Calculated properties

## 2H delafossite silver indium oxide, tin-for-indium substitution (Sn_{In}), 1 out of 8
DFT (PBE) results
ΔE_sub: -0.02 eV

## GeSi (space group R3̄m, no. 166), phosphorus-for-germanium substitution (P_{Ge}) (next to 4 Ge), 1 out of 16
DFT (PBEsol) results
ΔE_sub: 0.34 eV

## Au₂CaCd (space group Fm3̄m, no. 225), silver-for-gold substitution (Ag_{Au}), 1 out of 16
LAK results
remark: doubtful: it includes the strain energy of another functional's geometry
ΔE_sub: 0.79 eV

## Ge₃N₈Si₃ (space group Cc, no. 9), antimony-for-germanium substitution (Sb_{Ge}) (site 1 of 3), 1 out of 6
DFT (PBEsol) results
remark: doubtful: it includes the strain energy of another functional's geometry
ΔE_sub: 3.31 eV

## magnesium cobalt sulfide (MgCo₂S₄) (space group Fd3̄m, no. 227), arsenic-for-sulfur substitution (As_{S}), 1 out of 16
DFT (PBEsol) results
ΔE_sub: 1.54 eV

## hexagonal close-packed rhenium, substitutional tungsten dopant (W_{Re}), 1 out of 36
DFT (PBEsol) results
ΔE_sub: 0.54 eV

## Hf₃N₅Zr₂ (space group C2/m, no. 12), tin-for-zirconium substitution (Sn_{Zr}), 1 out of 6
DFT (PBE) results
remark: doubtful
ΔE_sub: 6.06 eV

## RbTlO (space group P4/nmm), Cl substituting for O, 1 in 8
DFT (PBEsol) results
ΔE_sub: -0.53 eV

## monoclinic ClKO₃ (space group P2₁/m, no. 11), tellurium-for-chlorine substitution (Te_{Cl}), 1 out of 8
r2SCAN+D3(BJ)-ATM results
ΔE_sub: -1.26 eV

## WZrS2Te2 (space group P-6m2), As substituting for Te, 1 in 8
rVV10 results
ΔE_sub: 0.60 eV

## HfSe₂Te₂Zr (space group P3̄m1, no. 164), indium-for-hafnium substitution (In_{Hf}), 1 out of 4
vdW-DF results
remark: doubtful: it includes the strain energy of another functional's geometry
ΔE_sub: 2.59 eV

## L11 PtPd (space group R-3m), Au substituting for Pt, 1 in 16
PET-OMAD-S (machine-learned potential) results
ΔE_sub: 0.22 eV

## Lu2Zn17 (space group R-3m), Al substituting for Zn (10-fold site), 1 in 34
DFT (PBEsol) results
ΔE_sub: 0.09 eV

## NbRu₂Si₂Sr (space group P4mm, no. 99), zirconium-for-niobium substitution (Zr_{Nb}), 1 out of 4
SevenNet-l3i5 (machine-learned potential) results
ΔE_sub: -0.72 eV

## chalcopyrite CuInSe2 (space group I-42d), Si substituting for In, 1 in 8
DFT-LDA results
remark: doubtful: it includes the strain energy of another functional's geometry
ΔE_sub: 1.46 eV

## Cd₃Sc (space group P6₃/mmc, no. 194), lutetium-for-scandium substitution (Lu_{Sc}), 1 out of 6
optB88-vdW results
remark: doubtful: it includes the strain energy of another functional's geometry
ΔE_sub: 0.11 eV

## AlIn₂P₂Sb (space group I4̄m2, no. 119), lead-for-indium substitution (Pb_{In}), 1 out of 10
PET-OMat-S (machine-learned potential) results
ΔE_sub: 1.02 eV

## Al₆BaHfNi₄ (space group P6/mmm, no. 191), cobalt-for-nickel substitution (Co_{Ni}) (site 1 of 2), 1 out of 12
DFT (PBE) results
remark: doubtful: it includes the strain energy of another functional's geometry
ΔE_sub: 0.65 eV

## C₂SiTa (space group P3m1, no. 156), nitrogen-for-carbon substitution (N_{C}) (site 1 of 6), 1 out of 24
MACE-MPA-0 (machine-learned potential) results
ΔE_sub: -0.95 eV

## Pb2SeTe (space group P-1), As substituting for Se, 1 in 8
r2SCAN meta-GGA results
remark: doubtful: the cells may differ in a second way, such as a distortion that only some of them made, so their differences needn't come from the stated change
ΔE_sub: 1.69 eV

## Mo₄S₃Se₅ (space group P3m1, no. 156), phosphorus-for-sulfur substitution (P_{S}) (site 3 of 3), 1 out of 9
PET-MAD-S 1.6+D3(BJ) (machine-learned potential) results
ΔE_sub: 1.45 eV

## A15 GaNb₃, tin-for-gallium substitution (Sn_{Ga}), 1 out of 8
DFT (PBE) results
ΔE_sub: 0.19 eV

## SnNbS4 (space group P3m1), In substituting for Nb, 1 in 4
rev-vdW-DF2 results
ΔE_sub: 2.06 eV

## diamond-cubic Ge (space group Fd-3m), Ga substituting for Ge, 1 in 32
r2SCAN meta-GGA results
remark: doubtful: it includes the strain energy of another functional's geometry
ΔE_sub: -0.01 eV

## BrClCs₂ (space group R3̄m, no. 166), selenium-for-bromine substitution (Se_{Br}), 1 out of 7
MACE-MPA-0 (machine-learned potential) results
ΔE_sub: 2.26 eV

## Mg3GaAlO6 (space group R3m), F substituting for O (site 4 of 6), 1 in 24
DFT (PBE) results
ΔE_sub: 1.83 eV

## chalcopyrite AgGaSe2 (space group I-42d), Zn substituting for Ag, 1 in 8
MACE-MPA-0 (machine-learned potential) results
ΔE_sub: -0.48 eV

## GeSi₄ (space group Cm, no. 8), phosphorus-for-silicon substitution (P_{Si}) (site 1 of 8), 1 out of 24
DFT (PBE) results
ΔE_sub: 0.37 eV

## Al₃InN₆Sc₂ (space group P31m, no. 157), oxygen-for-nitrogen substitution (O_{N}) (next to 3 Al and 1 In), 1 out of 18
DFT (PBE) results
remark: doubtful: it includes the strain energy of another functional's geometry
ΔE_sub: -1.27 eV

## NaCuO2 (space group C2/m), Mg substituting for Na, 1 in 12
rev-vdW-DF2 results
remark: doubtful: it includes the strain energy of another functional's geometry
ΔE_sub: -1.77 eV

## InAl3O6 (space group R3), Si substituting for Al (site 1 of 3), 1 in 12
PET-OMAD-S (machine-learned potential) results
ΔE_sub: 1.82 eV

## PdPtSi₂ (space group P2₁/m, no. 11), arsenic-for-silicon substitution (As_{Si}) (site 1 of 2), at a (010) biaxial strain of -3% (ordered structure's axes), site fraction 1/16
r2SCAN+D3(BJ)-ATM results
ΔE_sub: 0.98 eV